Co1 Fe5 O8 [#216]
functional: r2SCAN+U
bipolar splitting: 1.4 eV

manganese(II) bromide (MnBr2) [#10]
functional: r2SCAN+rVV10
bipolar splitting: 0.14 eV

cubic spinel cobalt ferrite
functional: r2SCAN+U
bipolar splitting: 0.84 eV

Co1 Cu1 F6 Na2 [#14]
functional: r²SCAN
bipolar splitting: 0.00 eV

Co1 Li4 Mn3 O8 [#12]
functional: r2SCAN+U
bipolar splitting: 0.00 eV

Mn7F18 [R-3]
functional: r2SCAN+U+rVV10
bipolar splitting: 0.00 eV